DFT results

r2SCAN meta-GGA predicts that a Zn atom (bonded to 4 O; 2.40 Å from the defect) at interstitial H (charge +1; as a hydroxyl; nearest metals Zn at 2.4 Å, In at 2.5 Å, Zn at 2.5 Å, In at 2.6 Å and Zn at 3.0 Å) in amorphous In-Zn mixed oxide with a molar In-to-Zn ratio of 1:3 (remark: not checked against measurements; a learned potential made the glass; without the cell's charged background, about 0.2 eV higher per unit of positive charge; with the core hole its sign may differ) has an initial-state ΔBE(Zn 1s) vs. the Zn mean in the defect-free film of 0.05 eV and a change in the atom's initial-state Zn 1s binding energy on introducing the defect of 0.37 eV.
r2SCAN meta-GGA gives a Zn atom (bonded to 4 O; to 5 O without the defect; 2.42 Å from the defect) at an O vacancy holding two H (charge +2; as one H on metal and a hydroxyl; the missing O was bonded to 1 In, 1 Ga and 2 Zn; nearest metals Ga at 1.9 Å, Zn at 2.0 Å, In at 2.6 Å, Ga at 3.3 Å and Zn at 3.5 Å) in non-crystalline In–Ga–Zn oxide with [In]:[Ga]:[Zn] = 1:1:4 (remark: not checked against measurements; a learned potential made the glass; the structure isn't a minimum in HSE06; without the cell's charged background, about 0.2 eV higher per unit of positive charge; with the core hole its sign may differ) an initial-state ΔBE(Zn 1s) vs. the Zn mean in the defect-free film of 0.59 eV and a change in the atom's initial-state Zn 1s binding energy on introducing the defect of 0.43 eV.
r2SCAN meta-GGA gives a Zn atom (bonded to 4 O; 2.46 Å from the defect) at an O vacancy holding one H (charge -1; as H on metal; the missing O was bonded to 1 Ga and 2 Zn; nearest metals Zn at 1.5 Å, Ga at 1.6 Å, Zn at 1.9 Å, Ga at 3.2 Å and Zn at 3.2 Å) in amorphous Ga-Zn oxide (Ga:Zn = 1:2) (remark: not checked against measurements; a learned potential made the glass; metals trap two of the electrons, and in HSE06 such forms are almost never as stable as charge +1; without the cell's charged background, about 0.2 eV higher per unit of positive charge; with the core hole its sign may differ) an initial-state ΔBE(Zn 1s) vs. the Zn mean in the defect-free film of -0.10 eV and a change in the atom's initial-state Zn 1s binding energy on introducing the defect of -0.15 eV.
r2SCAN meta-GGA predicts that a Zn atom (bonded to 3 O and 1 H; to 5 O without the defect; 1.71 Å from the defect) at an O vacancy holding one H (charge -1; as H on metal; the missing O was bonded to 1 In and 3 Zn; nearest metals Zn at 1.9 Å, Zn at 2.1 Å, In at 2.3 Å, Zn at 2.4 Å and Zn at 2.8 Å) in amorphous In-Zn oxide (In:Zn = 1:2) (remark: not checked against measurements; a learned potential made the glass; it may ionize in a larger cell; metals trap two of the electrons, and in HSE06 such forms are almost never as stable as charge +1; without the cell's charged background, about 0.2 eV higher per unit of positive charge; with the core hole its sign may differ) has an initial-state ΔBE(Zn 1s) vs. the Zn mean in the defect-free film of 0.71 eV and a change in the atom's initial-state Zn 1s binding energy on introducing the defect of 0.17 eV.
r2SCAN meta-GGA gives a Zn atom (bonded to 4 O; 2.69 Å from the defect) at interstitial H (charge -1; as a hydroxyl; nearest metals Zn at 2.4 Å, Zn at 2.7 Å, In at 2.7 Å, In at 2.9 Å and In at 2.9 Å) in non-crystalline In–Ga–Zn oxide with [In]:[Ga]:[Zn] = 3:1:1 (remark: not checked against measurements; a learned potential made the glass; metals trap two of the electrons, and in HSE06 such forms are almost never as stable as charge +1; includes a lasting rearrangement of the glass; without the cell's charged background, about 0.2 eV higher per unit of positive charge; with the core hole its sign may differ) an initial-state ΔBE(Zn 1s) vs. the Zn mean in the defect-free film of -0.09 eV and a change in the atom's initial-state Zn 1s binding energy on introducing the defect of 0.03 eV.
r2SCAN meta-GGA predicts that a Zn atom (bonded to 5 O; to 4 O without the defect; 3.84 Å from the defect) at an O vacancy holding one H (charge +1; as H on metal; the missing O was bonded to 3 Ga; nearest metals Ga at 1.8 Å, Ga at 1.9 Å, Ga at 2.8 Å, Ga at 3.5 Å and Ga at 3.7 Å) in amorphous Ga-Zn oxide (Ga:Zn = 2:1) (remark: not checked against measurements; a learned potential made the glass; includes a lasting rearrangement of the glass; without the cell's charged background, about 0.2 eV higher per unit of positive charge; with the core hole its sign may differ) has an initial-state ΔBE(Zn 1s) vs. the Zn mean in the defect-free film of -0.27 eV and a change in the atom's initial-state Zn 1s binding energy on introducing the defect of -0.03 eV.
r2SCAN meta-GGA predicts that a Zn atom (bonded to 4 O; 3.25 Å from the defect) at an O vacancy holding two H (charge 0; as two H on metals; the missing O was bonded to 3 In and 1 Ga; nearest metals Ga at 1.9 Å, In at 2.3 Å, In at 2.4 Å, In at 2.8 Å and Zn at 3.3 Å) in underdense amorphous InGaZnO₄ of density 5.53 g/cm³ (remark: not checked against measurements; a learned potential made the glass; includes a lasting rearrangement of the glass; with the core hole its sign may differ) has an initial-state ΔBE(Zn 1s) vs. the Zn mean in the defect-free film of -0.07 eV and a change in the atom's initial-state Zn 1s binding energy on introducing the defect of -0.61 eV.
r2SCAN meta-GGA predicts that a Zn atom (bonded to 4 O; 3.73 Å from the defect) at an O vacancy (charge 0; the missing O was bonded to 1 In and 2 Ga; nearest metals Ga at 1.5 Å, Ga at 1.8 Å, In at 2.9 Å, In at 2.9 Å and Zn at 3.2 Å) in amorphous In-Ga-Zn oxide (In:Ga:Zn = 1:2:1) (remark: not checked against measurements; a learned potential made the glass; with the core hole its sign may differ) has an initial-state ΔBE(Zn 1s) vs. the Zn mean in the defect-free film of -0.07 eV and a change in the atom's initial-state Zn 1s binding energy on introducing the defect of -0.10 eV.
r2SCAN meta-GGA gives a Zn atom (neighbours O at 2.03, 2.09, 2.10 and 2.15 Å; H at 1.76 Å; nearest metal Zn at 2.79 Å; 1.76 Å from the defect) at interstitial H (charge -1; as H on metal; nearest metals Zn at 1.8 Å, In at 2.0 Å, In at 3.3 Å, In at 3.3 Å and In at 3.4 Å) in amorphous In-Zn mixed oxide with a molar In-to-Zn ratio of 5:1 (remark: not checked against measurements; a learned potential made the glass; usually not the lowest form at this charge; without the cell's charged background, about 0.2 eV higher per unit of positive charge; with the core hole its sign may differ) an initial-state ΔBE(Zn 1s) vs. the Zn mean in the defect-free film of 0.18 eV and a change in the atom's initial-state Zn 1s binding energy on introducing the defect of -0.17 eV.
r2SCAN meta-GGA gives a Zn atom (bonded to 4 O; 2.51 Å from the defect) at an O vacancy with one H 4.2 Å away (charge +1; as H on metal; the missing O was bonded to 3 In and 1 Zn; the metals nearest to the vacant site are In at 2.0 Å, In at 2.3 Å, In at 2.5 Å, Zn at 2.6 Å and Zn at 2.6 Å) in amorphous In-Zn oxide (In:Zn = 1:1) (remark: not checked against measurements; a learned potential made the glass; without the cell's charged background, about 0.2 eV higher per unit of positive charge; with the core hole its sign may differ) an initial-state ΔBE(Zn 1s) vs. the Zn mean in the defect-free film of 0.30 eV and a change in the atom's initial-state Zn 1s binding energy on introducing the defect of 0.20 eV.
r2SCAN meta-GGA predicts that a Zn atom (bonded to 4 O; 3.79 Å from the defect) at an O vacancy (charge +2; the missing O was bonded to 4 Zn; nearest metals Zn at 2.1 Å, Zn at 2.4 Å, Zn at 2.5 Å, Zn at 2.5 Å and Zn at 3.0 Å) in amorphous Ga-Zn mixed oxide with a molar Ga-to-Zn ratio of 1:5 (remark: not checked against measurements; a learned potential made the glass; without the cell's charged background, about 0.2 eV higher per unit of positive charge; with the core hole its sign may differ) has an initial-state ΔBE(Zn 1s) vs. the Zn mean in the defect-free film of 0.45 eV and a change in the atom's initial-state Zn 1s binding energy on introducing the defect of -0.03 eV.
r2SCAN meta-GGA predicts that a Zn atom (bonded to 4 O; 3.13 Å from the defect) at interstitial H (charge -1; as a hydroxyl; nearest metals Zn at 2.4 Å, Zn at 2.4 Å, Ga at 2.6 Å, In at 2.7 Å and Ga at 3.0 Å) in non-crystalline In–Ga–Zn oxide with [In]:[Ga]:[Zn] = 1:3:6 (remark: not checked against measurements; a learned potential made the glass; metals trap two of the electrons, and in HSE06 such forms are almost never as stable as charge +1; includes a lasting rearrangement of the glass; without the cell's charged background, about 0.2 eV higher per unit of positive charge; with the core hole its sign may differ) has an initial-state ΔBE(Zn 1s) vs. the Zn mean in the defect-free film of 0.18 eV and a change in the atom's initial-state Zn 1s binding energy on introducing the defect of -0.26 eV.
r2SCAN meta-GGA predicts that a Zn atom (bonded to 4 O; 3.03 Å from the defect) at interstitial H (charge -1; as a hydroxyl; nearest metals Zn at 2.4 Å, Zn at 2.5 Å, Ga at 2.6 Å, Ga at 2.8 Å and Zn at 3.0 Å) in amorphous Ga-Zn mixed oxide with a molar Ga-to-Zn ratio of 1:1 (remark: not checked against measurements; a learned potential made the glass; metals trap two of the electrons; includes a lasting rearrangement of the glass; without the cell's charged background, about 0.2 eV higher per unit of positive charge; with the core hole its sign may differ) has an initial-state ΔBE(Zn 1s) vs. the Zn mean in the defect-free film of -0.13 eV and a change in the atom's initial-state Zn 1s binding energy on introducing the defect of -0.04 eV.
r2SCAN meta-GGA gives a Zn atom (bonded to 4 O; 3.94 Å from the defect) at an O vacancy (charge 0; the missing O was bonded to 2 In and 1 Zn; nearest metals In at 1.7 Å, In at 2.2 Å, Zn at 2.4 Å, In at 3.0 Å and In at 3.1 Å) in non-crystalline In–Ga–Zn oxide with [In]:[Ga]:[Zn] = 2:1:3 (remark: not checked against measurements; a learned potential made the glass; with the core hole its sign may differ) an initial-state ΔBE(Zn 1s) vs. the Zn mean in the defect-free film of -0.07 eV and a change in the atom's initial-state Zn 1s binding energy on introducing the defect of 0.05 eV.
r2SCAN meta-GGA predicts that a Zn atom (bonded to 4 O; 3.32 Å from the defect) (the lower in shift of 2 such) at an O vacancy holding one H (charge -1; as H on metal; the missing O was bonded to 2 In and 1 Ga; nearest metals Ga at 1.6 Å, In at 1.7 Å, In at 2.4 Å, Zn at 3.3 Å and Zn at 3.7 Å) in non-crystalline In–Ga–Zn oxide with [In]:[Ga]:[Zn] = 5:1:6 (remark: not checked against measurements; a learned potential made the glass; it may ionize in a larger cell; metals trap two of the electrons, and in HSE06 such forms are almost never as stable as charge +1; without the cell's charged background, about 0.2 eV higher per unit of positive charge; with the core hole its sign may differ) has an initial-state ΔBE(Zn 1s) vs. the Zn mean in the defect-free film of -0.07 eV and a change in the atom's initial-state Zn 1s binding energy on introducing the defect of -0.12 eV.
r2SCAN meta-GGA predicts that a Zn atom (bonded to 5 O; 3.16 Å from the defect) at an O vacancy (charge 0; the missing O was bonded to 3 Ga; nearest metals Ga at 1.5 Å, Ga at 1.8 Å, Ga at 2.4 Å, Zn at 3.2 Å and Ga at 3.5 Å) in amorphous Ga-Zn mixed oxide with a molar Ga-to-Zn ratio of 5:1 (remark: not checked against measurements; a learned potential made the glass; with the core hole its sign may differ) has an initial-state ΔBE(Zn 1s) vs. the Zn mean in the defect-free film of 0.02 eV and a change in the atom's initial-state Zn 1s binding energy on introducing the defect of 0.12 eV.